Calculated properties

compound & case & method & result \\
\hline
gaseous Mg(OAc)2 & - & PBE0-D3(BJ) & interatomic distance between the central magnesium atom and the oxygen atom of the ligand 1.999 angstrom; intrinsic atomic orbital (IAO) charge of the central Mg atom 1.65 e; atoms-in-molecules (AIM) charge of the central Mg atom 1.76 e \\
gaseous Mg(OSiMe3)2 & - & PBE0-D3(BJ) & interatomic distance between the central magnesium atom and the oxygen atom of the ligand 1.780 angstrom; intrinsic atomic orbital (IAO) charge of the central Mg atom 1.73 e; atoms-in-molecules (AIM) charge of the central Mg atom 1.76 e \\
gaseous Mg(OH)2⁻ & doublet, anion of: dihydroxomagnesium & ωB97X-D3(BJ) & Mg(center)–O(ligand) distance 1.872 angstrom; O–Mg–O angle 129 ° \\